DFT results

According to r2SCAN meta-GGA, Sn0.4In0.3Al0.15Mg0.15O1.625 glass (remark: a learned potential made the glass) has a zero-frequency dielectric constant of 14.1.

According to r2SCAN meta-GGA, amorphous Ga18Ge14As5Te63 (remark: a learned potential made the glass) has a zero-frequency dielectric constant of 21.5.

At the r2SCAN meta-GGA level, Si0.41N0.38C0.21 glass (2.297 g/cm3) (remark: a learned potential made the glass) shows a zero-frequency dielectric constant of 7.73.

At the r2SCAN meta-GGA level, Zr0.43Si0.29Y0.28O1.86 glass (remark: a learned potential made the glass) shows a zero-frequency dielectric constant of 15.4.

At the r2SCAN meta-GGA level, Si0.3N0.37O0.06H0.27 glass (2.627 g/cm3) (remark: a learned potential made the glass) shows a zero-frequency dielectric constant of 6.78.

According to r2SCAN meta-GGA, Ge0.07Sb0.12Se0.81 glass (remark: a learned potential made the glass) has a zero-frequency dielectric constant of 10.5.

At the r2SCAN meta-GGA level, Hf0.69Y0.31O1.845 glass (remark: a learned potential made the glass) shows a zero-frequency dielectric constant of 19.8.

According to r2SCAN meta-GGA, Sn0.29Zn0.29In0.28Ge0.14O1.57 glass (remark: a learned potential made the glass) has a zero-frequency dielectric constant of 14.7.